First-principles data

LDA run on Cs3O8Ta [#121], substitutional chlorine impurity at the oxygen site (site 1 of 2), 1 in 16 (remark: doubtful: it includes the strain energy of another functional's geometry) finished: substitution energy = 0.1 eV
PBE+D3(BJ) run on HfPt2S4SeTe [#8] (remark: doubtful) finished: density of states within about 0.4 eV of the Fermi level = 0.197 states/eV per atom